1. gallium dangling bond bonded to three N with Mg substituted for the gallium atom, near the interface of SiO2 on the polar faces of Al0.25Ga0.75N, 0.6 Å into the Al0.25Ga0.75N from interface 1, the metal face, (0001), of Al0.25Ga0.75N against SiO2: TASK (remark: one site in one model; one charge is only metastable; includes a wider rearrangement of the stack; the same calculation in HSE06 missed its lab check) ε(+1/0) − E_VBM, Al0.25Ga0.75N -0.51 eV
2. m-hafnium oxide, defect pair of Sr at the Hf position and S at the O position (Sr_Hf–S_O), charge 0, on the O site with 3 Hf at 2.04 to 2.14 Å, atom: Sr with 6 O at 2.26 to 2.48 Å and 1 S at 2.72 Å, part of the defect: r2SCAN ΔSCF (remark: such values missed their lab check, which had only other elements) Sr 3d core-level binding energy shift relative to substitutional Sr on the Hf site in charge state -2 1.06 eV, Sr 3d BE shift due to initial-state effects, relative to the Sr-on-Hf defect at q = -2 1.15 eV, final-state contribution to the Sr 3d core-level shift relative to Sr on the Hf site in charge state -2 -0.09 eV
3. gaseous GaH2(hmds), name: (bis(trimethylsilyl)amido)dihydridogallium: binary-encounter-Bethe (BEB) theory on Hartree-Fock orbitals with an ωB97M-V threshold (remark: not checked against measurements) k_iz (Maxwellian, T_e = 2 eV) 5.6e-16 m³/s, k_iz (Maxwellian, T_e = 3 eV) 4.9e-15 m³/s, k_iz (Maxwellian, T_e = 5 eV) 3.5e-14 m³/s, k_iz (Maxwellian, T_e = 10 eV) 1.9e-13 m³/s
4. C-type scandium oxide, Si at the O position (Si_O): r2SCAN with HSE06 band edges (remark: an unsure finite-size correction; the host's gap may be too narrow) (6+/4+) level relative to the valence band maximum 2.50 eV, (6+/4+) level's depth below the conduction band minimum 3.19 eV
5. KNbO3 crystallized in a perovskite lattice, (110) film at -2% biaxial strain, space group Amm2, pseudocubic axes a ≤ b, single domain at 0 K and fixed strain: LDA (remark: the same calculation in r2SCAN+rVV10 missed its lab check; the cell is polar, so this may be a frozen ferroelectric's response) out-of-plane ε_r between E = −1 and +1 MV/cm 38.8, out-of-plane polarization change ΔP_⊥ under a field of 1 MV/cm applied in the stiffer sense 3.05 μC/cm², out-of-plane energy storage density at 1 MV/cm (stiffer polarity) 1.46 J/cm³
6. c-boron nitride, Ga interstitial defect (Ga_i), in the lowest form on its migration path: PBEsol (remark: a rival form or path lies close; not checked against measurements) relaxation volume of the defect with charge +1, electron chemical potential at the VBM 20.6 Å3, relaxation volume for q = +1, E_F at the CBM 21.0 Å3
7. clean TiC(100) surface with an adsorbed Re_6 cluster, lowest heaped or upright form: r2SCAN+rVV10 shortest intracluster Re–Re distance 2.37 Å, shortest adsorbate–C(surface) distance 1.92 Å, Bader charge transfer from the cluster to the support (positive when the cluster loses electrons) 0.48 e, total Hirshfeld spin moment of the cluster 1.2 Bohr magnetons, adhesion energy relative to the free cluster frozen in its supported geometry (positive = bound) 16.73 eV
8. IrAl (Pm-3m), Ni at the Al position (Ni_Al): optB86b-vdW on r2SCAN geometries (remark: not checked against measurements; may not be converged with the cell's size) Ni impurity formation energy, referenced to bulk Ni and bulk Al 1.34 eV
9. HF-mediated Si–O bond scission in the SiO2 model cluster Si(OH)F2-OSiH3 in water, 2 further explicit waters, etchant at 1 mol/L, associative path: r2SCAN-D4/SMD//B3LYP-D4 (remark: this method missed its lab check) Gibbs energy of activation at 25 °C taken as the largest increase from the reactants or any preceding minimum 29.1 kJ/mol, log10 of the per-bond transition state theory rate in s⁻¹ at 25 °C in 1 M etchant 7.7
10. 4H-silicon carbide, defect pair of vanadium at the Si position and a C-on-Si antisite defect, 4H polytype, charge 0, spin 1/2, on the quasi-cubic site of Si and the quasi-cubic site of Si, about C1 symmetry, nucleus: Si with 4 C at 1.87 to 1.89 Å, 3.06 Å from the atom with the most spin: PBEsol on HSE06 geometries (remark: the isotropic part lacks core polarization) isotropic hyperfine interaction with the ²⁹Si nucleus -46.1 MHz, anisotropic ²⁹Si hyperfine constant b (A∥ = a + 2b) -1.93 MHz
11. F-decorated O vacancy near the interface of amorphous La2O3 on amorphous SiO2, 2.4 Å into the amorphous La2O3 from interface 1: r2SCAN (remark: one site in one model; a lower structure may be missing; not checked against measurements) reaction energy of passivation with F2 as the atomic reservoir, E_F at midgap of amorphous La2O3 (negative if exothermic) -5.64 eV, passivation reaction energy at the midgap Fermi level of amorphous La2O3, HF consumed and 1/2 H2 formed (negative if exothermic) -2.82 eV
12. crystalline silicon (Fd-3m) with 3.9×10²⁰ cm⁻³ of beryllium impurities occupying 0.781% of the lattice sites, periodic array of neutral dopants, at the undoped r2SCAN lattice, no spin-orbit coupling: HSE06 on r2SCAN geometries (remark: not checked against measurements) rigid-band E_V − E_F of the undoped host at the same hole density 0.254 eV, Fermi-level density of states N(E_F) for the same number of holes in rigid host bands 4.7e+21 per eV per cm³